Simulation summary

monoclinic Nb₄Ru(100) surface in C2/m, 12.9 Å thick film by DFT (PBEsol) => D(E) averaged from about 0.2 eV below to about 0.2 eV above E_F 0.925 states/eV per atom
monoclinic Mg₂Hg₂Pb₃GeAs₈ in C2 by MS2 (remark: doubtful: it includes the strain energy of another functional's geometry) => ΔE_f -0.03 eV/atom